DFT results

With r²SCAN, we obtain for an O atom (bonded to 2 In and 1 Ga; 2.82 Å from the defect) at an O vacancy holding one H (charge +1; as H on metal; the missing O was bonded to 4 In; nearest metals In at 2.0 Å, In at 2.2 Å, In at 2.4 Å, In at 2.6 Å and In at 3.3 Å) in amorphous In-Ga oxide (In:Ga = 3:1) (remark: such values missed their lab check; a learned potential made the glass) a ¹⁷O quadrupole coupling C_Q (eQV_zz/h) of 3.68 MHz and a quadrupole asymmetry parameter η of 0.87.

Calculations on an O atom (bonded to 3 In and 1 Zn at 2.04 to 2.26 Å) in amorphous InGaZnO_x (In/Ga/Zn molar ratio 2/1/3) (defect-free, melt-quenched sample 7) with r²SCAN with semicore states (remark: such values missed their lab check; a learned potential made the glass) yield a ¹⁷O quadrupole coupling C_Q (eQV_zz/h) of 3.50 MHz.

With LAK on r²SCAN geometries, we obtain for an O atom (bonded to 4 Zn; 3.17 Å from the defect) at an O vacancy (charge 0; the missing O was bonded to 4 Zn; nearest metals Zn at 1.7 Å, Zn at 1.7 Å, Zn at 1.8 Å, Zn at 2.4 Å and Zn at 3.2 Å) in In-Zn-O in the amorphous phase (In:Zn at. ratio 1:5) (remark: such values missed their lab check; a learned potential made the glass) a ¹⁷O quadrupole coupling C_Q (eQV_zz/h) of 2.61 MHz.

Calculations on an O atom (bonded to 3 In; 2.21 Å from the defect) at an O vacancy holding one H (charge +1; as H on metal; the missing O was bonded to 3 In; nearest metals In at 2.1 Å, In at 2.2 Å, In at 2.3 Å, In at 3.1 Å and In at 3.2 Å) in non-crystalline In2O3 with r²SCAN (remark: such values missed their lab check; a learned potential made the glass) yield a ¹⁷O quadrupole coupling C_Q (eQV_zz/h) of 4.84 MHz and a quadrupole asymmetry parameter η of 0.82.

With LAK on r²SCAN geometries, we obtain for an O atom (bonded to 1 In and 2 Ga; to 2 In and 2 Ga without the defect; 2.13 Å from the defect) at an O vacancy (charge 0; the missing O was bonded to 1 In and 2 Ga; nearest metals In at 1.6 Å, Ga at 1.7 Å, Ga at 2.4 Å, Ga at 3.2 Å and Ga at 3.7 Å) in amorphous In-Ga oxide (In:Ga = 1:2) (remark: such values missed their lab check; a learned potential made the glass) a ¹⁷O quadrupole coupling C_Q (eQV_zz/h) of 5.70 MHz.

Calculations on an O atom (bonded to 2 Ga and 2 Zn at 1.85 to 2.08 Å) in amorphous Ga-Zn oxide (Ga:Zn = 1:1) (defect-free, quenched sample 4) with LAK on r²SCAN geometries (remark: such values missed their lab check; a learned potential made the glass) yield a ¹⁷O quadrupole coupling C_Q (eQV_zz/h) of 1.97 MHz.

With r²SCAN, we obtain for an O atom (bonded to 3 In; 2.90 Å from the defect) at interstitial H (charge -1; as H on metal; nearest metals In at 1.9 Å, In at 1.9 Å, In at 3.2 Å, In at 3.2 Å and In at 3.5 Å) in In-Zn-O in the amorphous phase (In:Zn at. ratio 5:1) (remark: such values missed their lab check; a learned potential made the glass; usually not the lowest form at this charge; includes a lasting rearrangement of the glass) a ¹⁷O quadrupole coupling C_Q (eQV_zz/h) of 2.92 MHz and a quadrupole asymmetry parameter η of 0.89.

Calculations on an O atom (bonded to 3 In and 1 Zn; 3.99 Å from the defect) at an O vacancy with one H 4.3 Å away (charge +1; as H on metal; the missing O was bonded to 3 Ga and 1 Zn; the metals nearest to the vacant site are Ga at 2.1 Å, Zn at 2.2 Å, Ga at 2.4 Å, Ga at 2.5 Å and Ga at 3.1 Å) in amorphous InGaZnO4 of low density (5.53 g/cm³) with r²SCAN (remark: such values missed their lab check; a learned potential made the glass; the structure isn't a minimum in HSE06) yield a ¹⁷O quadrupole coupling C_Q (eQV_zz/h) of -2.66 MHz and a quadrupole asymmetry parameter η of 0.33.

With r²SCAN, we obtain for an O atom (bonded to 2 In and 2 Zn; 3.57 Å from the defect) at interstitial H (charge -1; as a hydroxyl; nearest metals In at 2.6 Å, In at 2.8 Å, In at 2.8 Å, In at 2.8 Å and In at 3.2 Å) in amorphous In-Zn oxide (In:Zn = 2:1) (remark: such values missed their lab check; a learned potential made the glass; it may ionize in a larger cell; metals trap two of the electrons, and in HSE06 such forms are almost never as stable as charge +1; includes a lasting rearrangement of the glass) a ¹⁷O quadrupole coupling C_Q (eQV_zz/h) of -2.65 MHz and a quadrupole asymmetry parameter η of 0.70.

With r²SCAN, we obtain for an O atom (bonded to 2 In and 1 Zn; 2.83 Å from the defect) at interstitial H (charge +1; as a hydroxyl; nearest metals In at 2.5 Å, Ga at 2.6 Å, Zn at 2.6 Å, In at 2.6 Å and In at 2.7 Å) in amorphous InGaZnO_x (In/Ga/Zn molar ratio 3/1/1) (remark: such values missed their lab check; a learned potential made the glass) a ¹⁷O quadrupole coupling C_Q (eQV_zz/h) of 4.27 MHz and a quadrupole asymmetry parameter η of 0.42.

Calculations on an O atom (bonded to 2 In and 2 Zn; 4.00 Å from the defect) at interstitial H (charge -1; as a hydroxyl; nearest metals Zn at 2.4 Å, Zn at 2.4 Å, In at 2.6 Å, In at 2.7 Å and Ga at 3.1 Å) in amorphous InGaZnO_x (In/Ga/Zn molar ratio 5/1/6) with r²SCAN (remark: such values missed their lab check; a learned potential made the glass; it may ionize in a larger cell; metals trap two of the electrons, and in HSE06 such forms are almost never as stable as charge +1) yield a ¹⁷O quadrupole coupling C_Q (eQV_zz/h) of -2.82 MHz and a quadrupole asymmetry parameter η of 0.42.

With LAK on r²SCAN geometries, we obtain for an O atom (bonded to 3 In and 2 Zn at 1.96 to 2.37 Å) in In-Zn-O in the amorphous phase (In:Zn at. ratio 1:3) (defect-free, melt-quenched sample 5) (remark: such values missed their lab check; a learned potential made the glass; the sign means little, as η is near 1) a ¹⁷O quadrupole coupling C_Q (eQV_zz/h) of -2.70 MHz.